GGA-PBEsol run on tetragonal La3CuN3 (P4/mmm) finished: V/N = 17.2 A^3/atom
GGA-PBEsol run on rhombohedral ordered CdS0.25Se0.25Te0.5 (R3m) finished: second-order elastic constant C44 = 12.62 GPa, Poisson's ratio from the Hill-averaged bulk and shear moduli = 0.359, longitudinal wave velocity of the polycrystalline aggregate = 3.438 km/s, polycrystalline transverse sound velocity = 1.613 km/s, Debye characteristic temperature from elastic data = 173.8 K